Calculations on a two-dimensional (2D) nanosheet of Mo₂S₃Te (Pmc2₁) (layer count 3) with r2SCAN+rVV10 (remark: doubtful) yield an electron work function of 6.09 eV.

Calculations on the RhSn₄ (010) surface (Ccce) (t_film = 11.5 Å) with DFT (LDA) yield an electron work function of 4.49 eV.

With DFT (LDA), we obtain for the (110) surface of IrGaGe2 (Cmcm) (10.7 Å film) an electron work function of 4.68 eV.

With PBEsol+SOC, we obtain for a slab model of the (110) surface of CeAl (t ≈ 9 Å, outermost Ce atoms replaced with Y) an electron work function of 3.19 eV.

With DFT (PBEsol), we obtain for the Nb₅Mo₄Al (110) surface (P4/mmm) (t_film = 6.9 Å) an electron work function of 4.70 eV.

With DFT (r2SCAN), we obtain for the PdAuIn (112̄0) surface (R3̄m) (t_film = 6.6 Å) an electron work function of 4.51 eV.

Calculations on the copper chromium disulfide (112̄0) surface (R3m) (t_film = 3.5 Å) with DFT (PBEsol) yield an electron work function of 4.85 eV.

Calculations on a slab model of the (110) surface of Pt₄Pd₅Zn₄ (thickness ≈ 14 Å, indices referred to the ordered cell) with hybrid DFT (HSE06) yield an electron work function of 4.93 eV.

With r2SCAN+D3(BJ), we obtain for the VHfTaC₃ (110) surface (I4mm) (t_film = 8.8 Å) an electron work function of 3.53 eV.

Calculations on the (101) surface of L10 VIr (P4/mmm) (17.4 Å film) with DFT (PBEsol) yield an electron work function of 4.60 eV.

Calculations on a two-dimensional (2D) nanosheet of HfZrS₂Te₂ (P2/m) (layer count 2) with optB88-vdW yield an electron work function of 5.18 eV.

With DFT (r2SCAN), we obtain for the (110) surface of Sc4Zr5 (I4/mmm) (13.5 Å film) an electron work function of 3.11 eV.

Calculations on the (110) surface of Pt3Ni (Pmmm) (4.4 Å film) with PBEsol+SOC yield an electron work function of 5.59 eV.

With BEEF-vdW, we obtain for the Y₆Ga₂Al (101̄0) surface (P6̄2m) (t_film = 6.7 Å) an electron work function of 3.10 eV.

With hybrid DFT (HSE06), we obtain for the (10-10) surface of Nb2PtGa3 (P63/mmc) (8.9 Å film) an electron work function of 4.16 eV.

With hybrid DFT (HSE06), we obtain for a vanadium atom occupying a Mo lattice site (site 2 of 2) in a sheet of Nb₂WMo₂S₁₀ (1 of 4 replaced) an electron work function of 6.15 eV.

With r2SCAN+SOC, we obtain for the Au₆Ag₂Zn₃ (100) surface (C2/m) (t_film = 4.6 Å) an electron work function of 4.72 eV.

With DFT (r2SCAN), we obtain for the RhNi₂Te₆ (112̄0) surface (P3̄1m) (t_film = 10.1 Å) an electron work function of 4.88 eV.

Calculations on the TaTi₂O₆ (112̄0) surface (P3̄1m) (t_film = 7.4 Å) with DFT (PBEsol) yield an electron work function of 4.54 eV.

With SOGGA, we obtain for the Hf₅Te₄ (101) surface (I4/m) (t_film = 10.5 Å) an electron work function of 3.65 eV.

Calculations on the (101) surface of Co4PdAl5 (P4/mmm) (11.0 Å film) with DFT (PBEsol) yield an electron work function of 4.16 eV.

Calculations on the Ti₂ZnN (001) surface (Cmcm) (t_film = 6.2 Å) with DFT (LDA) yield an electron work function of 3.53 eV.

With DFT (PBEsol), we obtain for the (100) surface of SrHfIr2Al (I-4m2) (12.7 Å film) an electron work function of 3.66 eV.

With hybrid DFT (HSE06), we obtain for the (10-10) surface of AuAg5 (P-62m) (12.9 Å film) an electron work function of 4.09 eV.

With rev-vdW-DF2, we obtain for a two-dimensional (2D) nanosheet of SbSe₂ (P3̄m1) (layer count 2) an electron work function of 5.56 eV.

With DFT (PBEsol), we obtain for the ZrTa₂C₃ (001) surface (I4/mmm) (t_film = 13.5 Å) an electron work function of 3.80 eV.

With hybrid DFT (HSE06), we obtain for the RuAl₈ (100) surface (I4/mmm) (t_film = 12.6 Å) an electron work function of 3.88 eV.

Calculations on the CaRhSn₂ (001) surface (Cmcm) (t_film = 14.9 Å) with hybrid DFT (HSE06) yield an electron work function of 4.06 eV.

Calculations on the CaSc₄Ni₅ (110) surface (P4/mmm) (t_film = 9.0 Å) with r2SCAN+rVV10 yield an electron work function of 3.41 eV.

Calculations on the (010) surface of TiWB2 (Pmc21) (13.4 Å film) with DFT (PBEsol) yield an electron work function of 4.58 eV.

Calculations on the ScPd₇Ge₂ (100) surface (I4/mmm) (t_film = 6.0 Å) with DFT (r2SCAN) yield an electron work function of 4.54 eV.

With N12, we obtain for the HfPd₂Ag (110) surface (P4/mmm) (t_film = 7.2 Å) an electron work function of 4.08 eV.